Calculated properties

Crystal  Case  Method  Remark  Result
monoclinic HfO2(-111), initially bare, with O replaced by S at 3.1 per nm²  recoil ejection of S from the surface, sulfur at the very top of the slab, attached through 2 S–Hf bonds, recoiling perpendicularly outward, 0 K, 1.31 nm² cell  r2SCAN  not checked against measurements  rigid dissociation energy for loss of neutral S (no atoms relaxed) 7.14 eV
Si(100)-(2×1) surface with one OH and one H per dimer (all OH on one side of the dimer row) after substitution of F for OH at 0.8 sites/nm²  recoil ejection of SiF from the surface, 1.18 nm² cell, 0 K, initial velocity along the outward normal given to the whole SiF unit, which is anchored by 3 Si-Si bonds and whose Si sits 2.11 Å below the top atom  HSE06 on r2SCAN geometries  the same calculation in r2SCAN missed its lab check on differences between elements' cohesive energies  unrelaxed removal energy of neutral SiF (all atoms fixed) 6.46 eV